r2SCAN+rVV10 gives Hf substituting for vanadium (site 2 of 2) in VSc₃O₆ (space group R-3) (1-in-4 replacement) a net spin moment of the cell of 7 μB and a largest spin moment on one atom of 2.051 μB.
HSE06 hybrid DFT gives the La₂Mg₅Ca (100) surface (space group I4/mmm) (slab thickness = 9.9 Å) a calculated band gap of 0.00 eV.
r2SCAN+SOC predicts that Be substituting for Zn (site 1 of 2) in 4H-ZnS (1-in-16 replacement) has a calculated widest gap near the Fermi level of 2.862 eV and a calculated gap between filled and empty levels of 2.862 eV. Experiment gives undoped ZnS (4H, P63mc) a band gap of 3.85 eV.
HSEsol+SOC predicts that Pt₃Hf₂S₇Se₃ (space group Cm) has a calculated smallest direct gap of 1.238 eV.
r2SCAN meta-GGA gives In substituting for Cd (site 3 of 3) in HgCdTe₂ (space group P3m1) (1-in-9 replacement) (remark: doubtful) a substitution energy of 0.60 eV.
vdW-DF gives the Mn₃Sr₂As₂O₂ (100) surface (space group I4/mmm) (slab thickness = 3.9 Å) a work function of 2.51 eV.
HSE03 gives the Li₂KAsBr₆ (11-20) surface (space group R-3) (slab thickness = 13.4 Å) an ionization energy of 7.19 eV.
DFT-LDA predicts that CdAl₅Co₆Si₃ (space group P31m) (far configuration) has a density of states within about 0.4 eV of the Fermi level of 0.616 states/eV per atom.
DFT (PBEsol) predicts that the Y₂N (11-20) surface (space group R-3m) (slab thickness = 8.7 Å) has a surface energy of 1.42 J/m2.
HSE06 hybrid DFT predicts that a neutral native Ga interstitial in AlGaPSb (space group P-4m2) (32-atom host supercell, chemical potentials taken from the elemental phases) (remark: doubtful: it includes the strain energy of another functional's geometry) has a formation energy of 2.45 eV.
DFT (PBEsol) gives Ca2Mg5As3N2 (space group I4/mmm) a density of states within about 0.4 eV of the Fermi level of 0.482 states/eV per atom.
HSE06 hybrid DFT gives CaZnAl (space group C2/m) a density of states within about 0.4 eV of the Fermi level of 0.401 states/eV per atom.
r2SCAN meta-GGA predicts that Al₅Co₂Ti₄ (space group P2/m) has a mean distance from Co to its 9 nearest neighbours of 2.488 Å.
r2SCAN meta-GGA predicts that a neutral Ga interstitial in CsFeGaF6 (space group P312) (27-atom cell, from the pure elements) has a formation energy of 3.27 eV.
r2SCAN meta-GGA predicts that the AlCr (110) surface (space group Imma) (slab thickness = 3.7 Å) has a density of states within about 0.2 eV of the Fermi level of 0.725 states/eV per atom.
r2SCAN meta-GGA gives a neutral Fe-on-Ge antisite (6-fold site) in CuFe2Ge2 (space group Pmma) (30-atom cell, from the pure elements) (remark: doubtful) a formation energy of 0.52 eV.
DFT (PBEsol) gives InAlPd₄La (space group I-4m2) a formation energy of -0.75 eV/atom.
DFT (PBEsol) predicts that a neutral native Li interstitial in TiMgLi₂O₄ (space group I-4m2) (40-atom host supercell, chemical potentials taken from the elemental phases) has a formation energy of 0.32 eV.
r2SCAN meta-GGA predicts that Sc substituting for Zr in Zr₂Mg (space group C2/m) (1-in-24 replacement) has a density of states within about 0.4 eV of the Fermi level of 0.727 states/eV per atom.
r2SCAN meta-GGA predicts that AuAg2Sn (space group P4/mmm) has a lattice constant a of 4.153 Å and a lattice constant c of 4.383 Å.
SevenNet-l3i5 (machine-learned potential) predicts that the V₂ScB₆ (10-10) surface (space group P6/mmm) (slab thickness = 4.5 Å) has a surface energy of 3.56 J/m2.
r2SCAN meta-GGA gives KSnF3 (space group P21/m) a lattice constant a of 4.311 Å, a lattice constant b of 5.903 Å and a lattice constant c of 7.740 Å.
r2SCAN+rVV10 gives the AlCaSiH (11-20) surface (space group P3m1) (slab thickness = 6.2 Å) an ionization energy of 4.39 eV.
r2SCAN+SOC gives the CuAuYSi₂ (100) surface (space group I-4m2) (slab thickness = 6.1 Å) (remark: doubtful) a density of states within about 0.2 eV of the Fermi level of 0.468 states/eV per atom.
r2SCAN meta-GGA predicts that Al₈Rh₂Eu₂SiGe₃ (space group I4mm) (remark: doubtful: it includes the strain energy of another functional's geometry) has a formation energy of -0.66 eV/atom.
TM predicts that As substituting for C in Y2CSe (space group P63/mmc) (1 in 8) has a calculated gap between filled and empty levels of 0.000 eV.
DFT (PBEsol) gives the TiV₂Ag₂S₆ (110) surface (space group C2/m) (slab thickness = 9.5 Å) a work function of 5.28 eV.
r2SCAN meta-GGA predicts that the (001) surface of HfNb2Sb (space group Cmcm) (7.1 Å film) has a density of states within about 0.2 eV of the Fermi level of 0.880 states/eV per atom.
OFR2 gives a neutral Se-on-Te antisite defect (site 1 of 4) in Zr₂Hf₃Se₆Te₄ (space group P3m1) (45-atom host supercell, chemical potentials taken from the elemental phases) (remark: doubtful: it includes the strain energy of another functional's geometry) a formation energy of -0.82 eV.
r2SCAN meta-GGA predicts that KReCl5F (space group I4mm) has a density of 2.348 g/cm³, a mean distance to the nearest neighbour of 2.240 Å, a lattice constant a of 7.094 Å, a lattice constant c of 11.85 Å, a mean distance from F to its nearest neighbour of 1.945 Å and a mean distance from Cl to its nearest neighbour of 2.308 Å.
r2SCAN meta-GGA predicts that Al₄ScY₃ (space group P4/mmm) has a density of states within about 0.4 eV of the Fermi level of 0.440 states/eV per atom.
r2SCAN+SOC predicts that the (110) surface of IrGe2 (space group Fm-3m) (12.5 Å film) has a work function of 4.73 eV.